Simulation summary

compound	space group	functional	result
perovskite CrO3Y	-	r²SCAN+U shifted to the HSE06 gap	n (E ∥ a, λ = 589 nm) 2.15; refractive index nb at 589 nm 2.12; n (E ∥ c, λ = 589 nm) 2.14
BrITi	Pmn2_1, orthorhombic	r²SCAN+U+rVV10	shortest Ti–Br distance 2.72 Å; shortest Ti–I distance 2.92 Å
AgGa4Zn	P2/c, monoclinic	DFT (r2SCAN)	atomic volume 17 Å³ per atom
LaNi3Pt2	P6/mmm, hexagonal	DFT (r2SCAN)	DOS at the Fermi level (SOC included) 0.64 per eV per atom; atomisation energy per atom including spin-orbit effects 5.14 eV per atom
NiCo(PO4)2	P21/m	r²SCAN+U	valence-band separation Ev1 − Ev2 within the VBM spin channel 0.00 eV
F11In2Zr	Ibam, orthorhombic	DFT (r2SCAN)	avg. Bader charge (In) 2.28 e; avg. Bader charge (Zr) 2.95 e; avg. Bader charge (F) -0.68 e
Au2Ga3La3	Cmcm, orthorhombic	DFT (r2SCAN)	formation energy per atom -0.8 eV per atom
Al5Ru	I4/mcm, tetragonal	DFT (r2SCAN)	formation energy per atom -0.3 eV per atom
CaCrGe3	P6_3/mmc, hexagonal	DFT (r2SCAN)	N(EF) 0.070 per eV per atom
GaNbV4	Cmmm, orthorhombic	DFT (r2SCAN)	shortest V–V distance 2.57 Å; shortest Nb–V distance 2.69 Å; shortest V–Ga distance 2.71 Å
Au6MnPd2	C2/m, monoclinic	DFT (r2SCAN)	G-modulus 37.5 GPa; tensile modulus 104 GPa; Poisson's coefficient ν 0.39; mass density 16.1 g/cm³; inverse volume compressibility 154 GPa; universal anisotropy index (5G_V/GR + KV/KR − 6) 0.90
Fe2Ta	P6_3/mmc, hexagonal	DFT (r2SCAN)	net magnetic moment μ 1.4 μ_B/atom
ClCsF3Sb	I-42m, tetragonal	r²SCAN with spin–orbit coupling	valence-band spin-splitting energy 0.00 meV; conduction-band spin splitting Δc 5 meV; k-linear conduction-band spin-splitting coefficient 0.13 eV Å
Pt3Sr2	Immm, orthorhombic	DFT (r2SCAN)	G-modulus 37.1 GPa; tensile modulus 98.3 GPa; Poisson's coefficient ν 0.32; mass density 11 g/cm³; inverse volume compressibility 89.4 GPa; universal anisotropy index (5G_V/GR + KV/KR − 6) 1.5
CmZr2F12	C2/m	DFT (r2SCAN)	average Bader charge of Cm 2.72 e; avg. Bader charge (Zr) 2.93 e; avg. Bader charge (F) -0.71 e
PtCuAl	Fdd2	DFT (r2SCAN)	partial DOS of Pt 5d states at EF per eV and Pt atom 0.15; partial DOS of Cu 3d states at EF per eV and Cu atom 0.051; partial DOS of Al 3p states at EF per eV and Al atom 0.19